Simulation summary

[PBEsol] W2PtGa5 in P4/mmm: mean density of states in a window of roughly ±0.2 eV centred on EF = 0.540 states/eV per atom
[PBEsol] cubic FeCoMn₂ in F4̄3m, cubic: mean density of states in a window of roughly ±0.2 eV centred on EF = 1.112 states/eV per atom, mean Fermi velocity ⟨vF⟩ = 1.744 10⁵ m/s, spin polarisation in the vicinity of the Fermi level = 64.13 %, max. atomic spin moment ms = 2.578 μ_B
[PBEsol] ZrMoRu2N2 in P4mm: mean density of states in a window of roughly ±0.2 eV centred on EF = 0.801 states/eV per atom
[PBE] orthorhombic Pb₂CdFeO₄ in Pmmm, orthorhombic: mean density of states in a window of roughly ±0.2 eV centred on EF = 0.257 states/eV per atom, spin polarisation in the vicinity of the Fermi level = -58.95 %, max. atomic spin moment ms = 3.018 μ_B